Computed values

| formula | space group | case | functional | surface formation energy [J m⁻²] |
|---|---|---|---|---|
| (001) GeSiTi surface | C2/c | 6.5 Å thin film | DFT (PBEsol) | 1.93 |